elementary step CH2NH2* + * → CHNH2* + H* on Rh(111) | rev-vdW-DF2 | breaking C-H bond distance at the TS: 1.55 Å | imaginary frequency of the transition state (magnitude, rigid slab): 801 cm⁻¹ | net Bader charge of the adsorbate at the transition state: -0.04 e | zero-point vibrational energy correction to the forward reaction barrier: -0.15 eV
elementary step CH3CHCH2* + * → CH3CHCH* + H* on Ru(10-15) | rev-vdW-DF2 | breaking C-H bond distance at the TS: 1.68 Å | imaginary frequency of the transition state (magnitude, rigid slab): 813 cm⁻¹ | net Bader charge of the adsorbate at the transition state: -0.32 e | zero-point vibrational energy correction to the forward reaction barrier: -0.13 eV
reaction MoCp2* → Mo(cyclo[CCHCHCHCH])(Cp)* + H* on Mo(110) | rev-vdW-DF2 | breaking C-H bond distance at the TS: 1.54 Å | imaginary frequency of the transition state (magnitude, rigid slab): 1127 cm⁻¹ | net Bader charge of the adsorbate at the transition state: -1.25 e | zero-point vibrational energy correction to the forward reaction barrier: -0.15 eV
reaction Ir(acac)3* → Ir(CH3C(O)CC(CH3)O)(acac)2* + H* on Ir(111) precovered with 15.5 Si per nm², 1.61 nm² cell, acac: acetylacetonate | rev-vdW-DF2 | breaking C-H bond distance at the TS: 1.67 Å | imaginary frequency of the transition state (magnitude, rigid slab): 795 cm⁻¹ | net Bader charge of the adsorbate at the transition state: -2.04 e | zero-point vibrational energy correction to the forward reaction barrier: -0.19 eV
the reaction Ru(tmm)* → Ru(CH2C(CH)CH2)* + H* on Al-terminated RuAl(100), tmm: trimethylenemethane | rev-vdW-DF2 (remark: the barrier may be too low, as DFT didn't follow the whole path) | breaking C-H bond distance at the TS: 1.40 Å | imaginary frequency of the transition state (magnitude, rigid slab): 704 cm⁻¹ | net Bader charge of the adsorbate at the transition state: -2.26 e | zero-point vibrational energy correction to the forward reaction barrier: -0.18 eV